DFT results

With r²SCAN+rVV10, we obtain for the reaction [C5H5N]* + MoO2Cl2 → [C5H5N]·MoO2Cl2 at a full inhibitor layer of pyridine (bound by pyridine → pyridine*; 0.9 per nm²) on amorphous Al2O3 with 7.2 OH per nm² (1.11 nm² cell) (remark: not checked against measurements; one patch of a glass that a learned potential made; the slab has a lower form) a transition-state energy referenced to the reactants at infinite separation of -0.07 eV, a surface reaction barrier starting from the adsorbed state of 1.70 eV, an energy of the adsorbed products relative to the separated reactants of -0.55 eV and an overall energy change of reaction from isolated reactants to isolated products of 0.57 eV.

With transition-state theory on r²SCAN+rVV10 (no better than guessing on published processes), we obtain for the initial uptake of tricarbonyl(trimethylenemethane)ruthenium after the inhibitor benzotriazole (100 Pa; a layer with a one-molecule gap in each cell wherever it stays) on bare Ru(0001) versus methylated amorphous SiO2 (a model of SiOCH), with 2.8 Si-CH3 and 1.4 OH per nm² (precursor at 10 Pa) (remark: this method missed its lab check on sticking probabilities; first steps on ideal surfaces, not a film's selectivity; one patch of a glass that a learned potential made; the slab may have a lower form; this approach missed its lab check on selectivity; uptake on Ru(0001) may be too high; uptake on SiOCH may be too low) a log10 uptake rate on Ru(0001) minus log10 uptake rate on SiOCH at 150 °C of 11.0.

With r²SCAN molecular dynamics, we obtain for the recoil ejection of GeCl from the surface of Cl:Si0.5Ge0.5(100)-2×1 with one terminal Cl on each of the two atoms of every dimer (kick along the outward normal to the group GeCl as a whole, which has 2 Ge-Ge and 1 Ge-Si bonds to the surface and whose Ge lies 2.05 Å below the highest atom, 1.22 nm² cell at 0 K, one trajectory after a recoil of 7.011 eV) an out-of-plane translational kinetic energy of the GeCl group at time 171.98 fs of 0.77 eV and an out-of-plane translational kinetic energy of the GeCl group at time 215.7 fs of 0.56 eV.

Calculations on bis(cyclopentadienyl)dihydridomolybdenum adsorbed on a full inhibitor layer of aniline (bound by aniline → C6H6N* + ½ H2; 4.5 per nm²) on TiN (100), bare (1.78 nm² cell, gas at 10 Pa) with transition-state theory on rev-vdW-DF2//r²SCAN+rVV10 (remark: not checked against measurements; its electronic state is in doubt; with estimated vibrations) yield a base-10 logarithm of the equilibrium fractional coverage of the intact adsorbate at 250 °C, without reactions of -9.4.

Calculations on dissociative electron attachment to gas-phase ReO2H yielding O⁻ and Re(O)H with ωB97M-V//ωB97X-D3(BJ) (remark: not checked against measurements; a ground state's spin is unsure) yield a thermodynamic threshold (T = 0 K) of 5.15 eV.

With HSE06 on r²SCAN geometries, we obtain for an O vacancy (charge +1; the missing O was bonded to 2 Ga and 1 Zn; nearest metals Ga at 1.7 Å, Ga at 2.5 Å, Zn at 2.8 Å, Ga at 3.4 Å and Ga at 3.6 Å) in non-crystalline Ga-Zn oxide of metal composition Ga:Zn = 5:1 (remark: not checked against measurements; a learned potential made the glass; it may ionize in a larger cell; this form is never the stable one in HSE06) an rms width of the whole ESR spectrum from In, Ga and H hyperfine coupling of 75.7 mT, a standard deviation σ of the entire In, Ga and H hyperfine pattern in ESR after removing the nucleus with the largest contribution of 30.8 mT and a PR_spin (fraction of cell, ≈170 atoms) of 0.051.

With PBEsol + transition-state theory with r²SCAN vibrations, we obtain for Al2Sc (Fd-3m, cubic) (0.2 at.% excess Sc) (remark: the same calculation in r2SCAN missed its lab check on diffusion in compounds; a lower path may exist) a local Arrhenius slope at 300 °C, as an activation energy, of the net-transport (not tracer) diffusivity of Sc of 1.54 eV, a log₁₀(D / cm² s⁻¹) for net Sc transport at 100 °C (non-tracer) of -25.3, a log₁₀(D / cm² s⁻¹) for net Sc transport at 300 °C (non-tracer) of -18.0 and a log₁₀(D / cm² s⁻¹) for net Sc transport at 400 °C (non-tracer) of -16.0.

With r²SCAN-D4//PBE0-D3(BJ), we obtain for the gas-phase reaction SbH2(NMe2) → SbH3 + MeN=CH2 (remark: not checked against measurements) a ΔH‡_298K for a single step of 267.4 kJ mol⁻¹.

With hybrid DFT (HSE06), we obtain for silicon-site indium in sinoite (Si2ON2) a shortest In–N bond length, q = -3 of 2.12 Å and an In displacement from the ideal lattice site, charge state -3 of 0.69 Å.

Calculations on oxygen-site boron in ferroelectric LiTaO3 (R3c, rhombohedral) with DFT (r2SCAN) yield a shortest B–O bond length, q = +5 of 1.37 Å, a B displacement from the ideal lattice site, charge state +5 of 1.55 Å, a shortest B–O bond length, q = +3 of 1.38 Å and a B displacement from the ideal lattice site, charge state +3 of 1.69 Å.

Calculations on the PFBr⁺ + Br dissociation pathway of isolated PFBr2⁺ with ωB97M-V//ωB97X-D3(BJ) (remark: not checked against measurements) yield a D(0 K) of 1.44 eV.

With r²SCAN+rVV10, we obtain for arsenic-site indium in monoclinic As2Se3 (on the 4e site with 3 Se neighbours at a mean 2.42 Å) a shortest In–Se bond length, q = 0 of 2.56 Å, an In displacement from the ideal lattice site, charge state 0 of 0.39 Å, a shortest In–Se bond length, q = -1 of 2.64 Å, an In displacement from the ideal lattice site, charge state -1 of 0.11 Å, a shortest In–Se bond length, q = -2 of 2.76 Å and an In displacement from the ideal lattice site, charge state -2 of 0.48 Å.

With PBEsol on r²SCAN+rVV10 geometries, we obtain for a freestanding HfO2 membrane with (011) faces and 5 cation layers, derived from the centrosymmetric Pbcn polymorph (indexed on a 4.9 × 5.7 × 5.2 Å cell, bare) (remark: not checked against measurements) an energy of the uncleaved crystal above the bulk monoclinic phase (space group P21/c) of 133.1 meV per cation.

With harmonic transition-state theory on optB88-vdW//rev-vdW-DF2, we obtain for the Langmuir–Hinshelwood step Al(CH3)2* + WOF4* → Al(CH3)2F* + WOF3* on W(110) (remark: the same calculation in rev-vdW-DF2 missed its lab check on barriers; a bond is so stretched that an adsorbate may be little more than its pieces; only an estimate, as no saddle converged) a log10 of the site-normalized backward rate constant in s⁻¹ at unit coverages, 300 °C of 3.3.

Calculations on an O atom (bonded to 3 Ir of the surface) of reacted O3 (split into O2 (on Ir) and O (on Ir)) on Ir(111), with a quarter layer of O in fcc hollows (2×2) (coverage 0.98 per nm²) with PBEsol ΔSCF on r²SCAN+rVV10 geometries (remark: other products may be lower) yield an O 1s BE (vs. EF, one-point calibration to experiment) of 530.44 eV.

Calculations on MoOCl4 adsorbed on amorphous Ta2O5 with 4.7 OH per nm² (1.27 nm² cell) with transition-state theory on HSE06-D3(BJ)//r²SCAN+rVV10 (remark: not checked against measurements; includes a surface proton's move; one patch of a glass that a learned potential made; the slab has a lower form) yield a molecular desorption activation energy from the local Arrhenius slope at 250 °C of 1.72 eV, a log10 k_des (k_des in s⁻¹) for desorption of the intact molecule at 150 °C of -3.2, a log10 k_des (k_des in s⁻¹) for desorption of the intact molecule at 250 °C of 0.8, a log10 k_des (k_des in s⁻¹) for desorption of the intact molecule at 350 °C of 3.4 and a log10 k_des (k_des in s⁻¹) for desorption of the intact molecule at 450 °C of 5.3.

Calculations on the gas-phase protolysis Ru(C2H5)Cp(CO)2 + CH3OH → Ru(C2H5)(CH3O)(CO)2 + CpH with PW6B95-D3(BJ)//ωB97X-D3(BJ) (remark: the same calculation in ωB97M-V missed its lab check on activation energies; the saddle lies below the separated products; part of the path wasn't followed, so the barrier may be higher) yield an enthalpic barrier at 298 K from infinitely separated reactants along the singlet reaction path of 137.6 kJ mol⁻¹.

Calculations on the Σ19 (331)[1-10] symmetric tilt grain boundary in rock-salt HfN with DFT (r2SCAN) (remark: not checked against measurements) yield a work of separation from the relaxed surface energies of the pristine crystal of 3.17 J m-2 and an energy per unit area to cleave the defect-free crystal along the boundary planes of 5.06 J m-2.

With RPBE on rescaled rev-vdW-DF2 geometries, we obtain for Ta-substituted RuAl(100) (Al-terminated, one Al → Ta, site depth 5.8 Å) (remark: the same calculation in rev-vdW-DF2 missed its lab check on pure metals) a substitutional energy of Ta at the Al site (μ_Ta and μ_Al from the pure solids) of -0.49 eV.

Calculations on the gas-phase reaction AlMe3(AsH3) → AlMe3 + AsH3 with PBE0-D3(BJ) (remark: this method missed its lab check) yield a bond dissociation enthalpy at 298 K of 36.6 kJ mol⁻¹ and an entropy of reaction at 298 K and 1 bar of 140 J/(mol K).

With PBEsol ΔSCF on r²SCAN+rVV10 geometries, we obtain for a surface Cu atom (bonded to 9 Cu, and to Si of the adsorbate; level with the adsorbate-free surface's top heavy atom; Cu-Cu 2.49 to 2.59 Å, Cu-adsorbate Si 2.28 Å) beside the adsorbed product of the step SiH2Cl2 → SiH2Cl* + Cl* on uncovered (111) face of copper (coverage 1.14 per nm²) (remark: its lab check passed, but had no case like this; the product may have lower forms) a Cu 2p3/2 BE (vs. EF, one-point calibration to experiment) of 933.11 eV and a ΔBE(Cu 2p3/2) vs. the substrate peak of 0.30 eV.

Calculations on Cl⁺ loss from the rearranged gas-phase TaClBr4⁺ ion to give TaBr4 with ωB97M-V//ωB97X-D3(BJ) (remark: not checked against measurements) yield a D(0 K) of 7.03 eV.

With r²SCAN-D4//ωB97X-D3(BJ), we obtain for the gas-phase oxidative addition CuCp + Si2H6 → Cu(SiH3)2Cp (remark: the same calculation in ωB97M-V missed its lab check on transition metals' reaction enthalpies; the bond is only partly broken in the product) a molar reaction enthalpy ΔrH at T = 298 K of -168.9 kJ mol⁻¹.

Calculations on CH2N surface species on a Mo3Si(110) slab with silicon termination with rev-vdW-DF2 yield a d_min(C–Mo), adsorbate C to surface Mo of 2.25 Å, a d_min(N–Si), adsorbate N to surface Si of 1.77 Å, a d_min(N–Mo), adsorbate N to surface Mo of 2.18 Å, a longest C-H bond length in the adsorbate of 1.10 Å and an internal C-N bond length of the adsorbate of 1.39 Å.